LDA run on NbN on nitride planes Al·Al·Al·Al·Al·Al·Al·Al·Al·Al·Al·Al·Al on GaN at +0% strain, In in channel plane 2 (remark: planes in order from the GaN) finished: sheet density = 41.2 10¹²/cm², mean barrier height = 1.71 eV, least buckling of a nitride plane = 0.53 Å, depth of the electron gas = 3.34 Å, subband splitting = 0.885 eV
PBE run on −2.4%-strained heterostructure on GaN with the barrier sequence (AlN)_13(GaN)_1, a top contact of TiC and In incorporated in channel plane 2 (remark: planes in order from the GaN) finished: sheet density = 17.0 10¹²/cm², mean barrier height = 2.47 eV, least buckling of a nitride plane = 0.61 Å, depth of the electron gas = 3.81 Å, subband splitting = 1.04 eV
PBEsol run on NbC on nitride planes Al·Al·Al·Al·Al·Al·Al·Al·Al·Al·Ga on GaN at −0.2% strain, In in channel plane 4 (remark: planes in order from the GaN) finished: sheet density = 16.8 10¹²/cm², mean barrier height = 2.09 eV, least buckling of a nitride plane = 0.57 Å, depth of the electron gas = 7.71 Å, subband splitting = 1.01 eV